- reactant complex of the gas-phase protolysis Ir(acac)(cod) + N2H4 → Ir(NH2NH)(cod) + Hacac, singlet; Hacac: acetylacetone (enol), acac: acetylacetonate, cod: 1,5-cyclooctadiene: ωB97X-D3(BJ) entropy with respect to the infinitely separated reactants (298 K, 1 bar) -163.2 J/(mol K), overall charge on the first reactant's atoms by Hirshfeld (stockholder) partitioning -0.18 e